[RPBE//r2SCAN+rVV10] (0001) surface of β-Si₃N₄ with 6.0 OH nm⁻² and 6.0 NH nm⁻², etch step (*N)2(*NH)SiF + HF(g) + H2O(g) → (*N)(*NH)SiF2 + *NH + H2O(g) (HF breaking the Si-N back bond (to *N), with H2O as the proton's relay), 1.50 nm² cell (remark: r2SCAN+rVV10 missed its lab check on barriers; the surface is metastable, as it has a lower form): ΔE‡ relative to the adsorbed state = 1.56 eV, apparent activation barrier relative to the separated reactants = 1.02 eV, activation energy of the reverse reaction, measured from the adsorbed products = 0.50 eV